| crystal | case | functional | remark | result |
|---|---|---|---|---|
| Σ9 (111)/(-1-15)[1-10] asymmetric tilt grain boundary in diamond-cubic Si | - | r²SCAN | - | nearest-neighbour Si–Si distance 2.31 Å |
| zinc-blende SiGe | V_Si–Hᵢ pair, an ordered alloy, charge 0, spin 1/2, about Cs symmetry, nucleus: Si with 4 Ge at 2.40 Å, 6.05 Å from the atom with the most spin | DD-PBE0 on HSE06 geometries | the isotropic part lacks core polarization | isotropic hyperfine interaction with the ²⁹Si nucleus -11.9 MHz; anisotropic ²⁹Si hyperfine constant b (A∥ = a + 2b) -2.06 MHz |